Simulation summary

[r2SCAN-L] monoclinic SnH2F2 in P2_1: hole mass (harmonic mean over directions) = 1.456 m_e
[HSE06] rhombohedral ScInGaAlO6 in R3: hole mass (harmonic mean over directions) = 1.115 m_e, energy of mixing from In2GaAlO6 and Sc2GaAlO6 in the R-3 structure = 6.333 meV/atom
[MS1] trigonal RbNaPb2As2 in P3m1: hole mass (harmonic mean over directions) = 0.370 m_e
[rVV10] monoclinic Ge3As2P in C2/m, two-dimensional crystal, 2 layers: hole mass (harmonic mean over directions) = 0.617 m_e
[r2SCAN-L] orthorhombic Cs2Mg2Zn6AsP5 in Fmm2: hole mass (harmonic mean over directions) = 0.461 m_e
[GAM] orthorhombic Pb6Te3Se2S in Pmm2: hole mass (harmonic mean over directions) = 0.243 m_e
[PBEsol] rhombohedral SbAsP6 in R3: hole mass (harmonic mean over directions) = 0.389 m_e, shear modulus (Hill average) = 17.18 GPa, Young's modulus (Hill average) = 45.05 GPa, elastic constant C11 = 73.02 GPa, elastic constant C12 = 37.36 GPa, elastic constant C13 = 29.63 GPa
[r2SCAN] monoclinic Ca2PbSnO6 in P2_1/c (remark: doubtful): hole mass (harmonic mean over directions) = 2.242 m_e
[r2SCAN] tetragonal Ba2Ca2SbBiS in I4mm (remark: doubtful): hole mass (harmonic mean over directions) = 0.267 m_e
[PBEsol] orthorhombic ordered Na0.25Li0.75S in C222: hole mass (harmonic mean over directions) = 0.763 m_e, shear modulus (Hill average) = 7.43 GPa, Young's modulus (Hill average) = 20.45 GPa, highest zone-centre vibration of the computed cell = 516.3 cm⁻¹, Poisson's ratio (Hill average) = 0.376, longitudinal speed of sound in a polycrystal = 4.822 km/s
[r2SCAN] tetragonal TiSiC2 in P-4m2: hole mass (harmonic mean over directions) = 0.742 m_e
[vdW-DF] monoclinic RbAgAu2Se2 in C2/m (remark: doubtful: it relaxed to a cell whose proportions differ from the given one's by over 8%): hole mass (harmonic mean over directions) = 0.566 m_e, shear modulus (Hill average) = 8.76 GPa, Young's modulus (Hill average) = 22.55 GPa, highest zone-centre vibration of the computed cell = 232.7 cm⁻¹, energy of mixing from RbAg3Se2 and RbAu3Se2 in the P-3m1 structure = -17.00 meV/atom, Poisson's ratio (Hill average) = 0.288